DFT-r2SCAN predicts that LaNi₆Cu₆ intermetallic (space group Immm) has an interband ε_2 at 0.5 eV of 95, an interband ε_2 at 0.75 eV of 60, an interband ε_2 at 1 eV of 41, an interband ε_2 at 1.25 eV of 30, an interband ε_2 at 1.5 eV of 24 and an interband ε_2 at 2 eV of 19. DFT-r2SCAN gives P₂Sc₃Se (space group I4/mmm) an interband ε_2 at 3 eV of 9.3 and an interband ε_2 at 5 eV of 8.8. DFT-r2SCAN gives Ba₂MgIn₃Al₄ intermetallic (space group P-4m2) an interband ε_2 at 0.5 eV of 50, an interband ε_2 at 0.75 eV of 30, an interband ε_2 at 1 eV of 25, an interband ε_2 at 1.25 eV of 20, an interband ε_2 at 1.5 eV of 21 and an interband ε_2 at 2 eV of 30. DFT-r2SCAN gives La₄Ir₂Cu intermetallic (space group C2/m) an interband ε_2 at 0.5 eV of 67, an interband ε_2 at 0.75 eV of 45, an interband ε_2 at 1 eV of 34, an interband ε_2 at 1.25 eV of 26, an interband ε_2 at 1.5 eV of 19 and an interband ε_2 at 2 eV of 13. DFT-r2SCAN gives V₅RuGa₂ intermetallic (space group P-4m2) an interband ε_2 at 3 eV of 20 and an interband ε_2 at 5 eV of 10. DFT-r2SCAN predicts that LiIrGe (space group P4/nmm) has an interband ε_2 at 0.5 eV of 0.69, an interband ε_2 at 0.75 eV of 2.1, an interband ε_2 at 1 eV of 6.9, an interband ε_2 at 1.25 eV of 9.7, an interband ε_2 at 1.5 eV of 11 and an interband ε_2 at 2 eV of 16. DFT-r2SCAN gives Sc₄NiIrCu₂ intermetallic (space group R-3m) an interband ε_2 at 0.5 eV of 97, an interband ε_2 at 0.75 eV of 31, an interband ε_2 at 1 eV of 12, an interband ε_2 at 1.25 eV of 7.3, an interband ε_2 at 1.5 eV of 8.9 and an interband ε_2 at 2 eV of 10. DFT-r2SCAN predicts that Sr₂Mg₃Ag intermetallic (space group R-3m) has an interband ε_2 at 0.5 eV of 77, an interband ε_2 at 0.75 eV of 35, an interband ε_2 at 1 eV of 33, an interband ε_2 at 1.25 eV of 22, an interband ε_2 at 1.5 eV of 16 and an interband ε_2 at 2 eV of 6.6. DFT-r2SCAN predicts that LaNiCuAl intermetallic (space group R3m) has an interband ε_2 at 0.5 eV of 53, an interband ε_2 at 0.75 eV of 38, an interband ε_2 at 1 eV of 29, an interband ε_2 at 1.25 eV of 25, an interband ε_2 at 1.5 eV of 25 and an interband ε_2 at 2 eV of 14. DFT-r2SCAN predicts that Ni4IrGa5 (space group P4/mmm) has an interband ε_2 at 0.5 eV of 46, an interband ε_2 at 0.75 eV of 17, an interband ε_2 at 1 eV of 9.2, an interband ε_2 at 1.25 eV of 14, an interband ε_2 at 1.5 eV of 14 and an interband ε_2 at 2 eV of 11. r2SCAN+rVV10 predicts that Ba2SrAlO (space group P4/mmm) has an interband ε_2 at 0.5 eV of 18, an interband ε_2 at 0.75 eV of 19, an interband ε_2 at 1 eV of 17, an interband ε_2 at 1.25 eV of 14, an interband ε_2 at 1.5 eV of 13 and an interband ε_2 at 2 eV of 9.7. DFT-r2SCAN predicts that rhodium iridium silicide (RhIrSi) (space group F-43m) has an interband ε_2 at 3 eV of 7.7 and an interband ε_2 at 5 eV of 10. DFT-r2SCAN gives ZrNiAl₂ intermetallic (space group Pnma) an interband ε_2 at 3 eV of 13 and an interband ε_2 at 5 eV of 11. DFT-r2SCAN gives V2Co2Pt (space group P4/mbm) an interband ε_2 at 0.5 eV of 51, an interband ε_2 at 0.75 eV of 55, an interband ε_2 at 1 eV of 50, an interband ε_2 at 1.25 eV of 41, an interband ε_2 at 1.5 eV of 42 and an interband ε_2 at 2 eV of 41. DFT-r2SCAN predicts that TiPS (space group Immm) has an interband ε_2 at 3 eV of 21 and an interband ε_2 at 5 eV of 12. DFT-r2SCAN predicts that TiPd₆Sn intermetallic (space group P4/mmm) has an interband ε_2 at 3 eV of 18 and an interband ε_2 at 5 eV of 6.1. DFT-r2SCAN predicts that iron beryllium phosphide (Fe₂BeP) (space group Fm-3m) has an interband ε_2 at 0.5 eV of 32, an interband ε_2 at 0.75 eV of 8.7, an interband ε_2 at 1 eV of 4.4, an interband ε_2 at 1.25 eV of 4.0, an interband ε_2 at 1.5 eV of 6.5 and an interband ε_2 at 2 eV of 17. DFT-r2SCAN predicts that ZrPdZn₂ intermetallic (space group P2₁/m) has an interband ε_2 at 3 eV of 11 and an interband ε_2 at 5 eV of 8.1. r2SCAN+rVV10 predicts that copper niobium sulfide (CuNb₂S₆) (space group C2/m) has an interband ε_2 at 3 eV of 6.9 and an interband ε_2 at 5 eV of 13. DFT-r2SCAN gives Au₂ZrGa intermetallic (space group I4/mmm) an interband ε_2 at 0.5 eV of 30, an interband ε_2 at 0.75 eV of 35, an interband ε_2 at 1 eV of 38, an interband ε_2 at 1.25 eV of 35, an interband ε_2 at 1.5 eV of 31 and an interband ε_2 at 2 eV of 23. DFT-r2SCAN gives scandium ruthenium silicide (Sc₃Ru₂Si₄) (space group C2/m) an interband ε_2 at 0.5 eV of 47, an interband ε_2 at 0.75 eV of 41, an interband ε_2 at 1 eV of 30, an interband ε_2 at 1.25 eV of 27, an interband ε_2 at 1.5 eV of 22 and an interband ε_2 at 2 eV of 17. DFT-r2SCAN predicts that Sc₈RuAg₂ intermetallic (space group C2/m) has an interband ε_2 at 0.5 eV of 52, an interband ε_2 at 0.75 eV of 47, an interband ε_2 at 1 eV of 32, an interband ε_2 at 1.25 eV of 26, an interband ε_2 at 1.5 eV of 23 and an interband ε_2 at 2 eV of 17. DFT-r2SCAN predicts that zirconium aluminum carbide (ZrAl₈C₇) (space group R-3m) has an interband ε_2 at 0.5 eV of 0.42, an interband ε_2 at 0.75 eV of 0.23, an interband ε_2 at 1 eV of 0.43, an interband ε_2 at 1.25 eV of 0.68, an interband ε_2 at 1.5 eV of 2.5 and an interband ε_2 at 2 eV of 4.2. DFT-r2SCAN gives CaInGa intermetallic (space group P-6m2) an interband ε_2 at 3 eV of 17 and an interband ε_2 at 5 eV of 4.1. DFT-r2SCAN predicts that tantalum cobalt arsenide (TaCoAs) (space group P-62m) has an interband ε_2 at 0.5 eV of 56, an interband ε_2 at 0.75 eV of 32, an interband ε_2 at 1 eV of 32, an interband ε_2 at 1.25 eV of 31, an interband ε_2 at 1.5 eV of 29 and an interband ε_2 at 2 eV of 21. DFT-r2SCAN predicts that CaLa2Pd4Ge3 (space group P-4m2) has an interband ε_2 at 3 eV of 10 and an interband ε_2 at 5 eV of 6.9. DFT-r2SCAN predicts that holmium cadmium germanide (Ho₂CdGe₂) (space group P4/mbm) has an interband ε_2 at 3 eV of 21 and an interband ε_2 at 5 eV of 8.3. DFT-r2SCAN predicts that scandium rhodium indium silicide (Sc₂Rh₅InSi₂) (space group P4/mbm) has an interband ε_2 at 3 eV of 13 and an interband ε_2 at 5 eV of 7.6. DFT-r2SCAN gives Ti₂PdAl₈ intermetallic (space group P4/mmm) an interband ε_2 at 3 eV of 17 and an interband ε_2 at 5 eV of 12. DFT-r2SCAN predicts that WAl₁₂ intermetallic (space group Im-3) has an interband ε_2 at 0.5 eV of 82, an interband ε_2 at 0.75 eV of 68, an interband ε_2 at 1 eV of 95, an interband ε_2 at 1.25 eV of 62, an interband ε_2 at 1.5 eV of 56 and an interband ε_2 at 2 eV of 45. DFT-r2SCAN predicts that Hf₂ZrRu intermetallic (space group P4/mmm) has an interband ε_2 at 0.5 eV of 52, an interband ε_2 at 0.75 eV of 39, an interband ε_2 at 1 eV of 33, an interband ε_2 at 1.25 eV of 26, an interband ε_2 at 1.5 eV of 24 and an interband ε_2 at 2 eV of 22. DFT-r2SCAN gives Mg₂Pd₂InGa intermetallic (space group Pmc2₁) an interband ε_2 at 3 eV of 11 and an interband ε_2 at 5 eV of 5.1.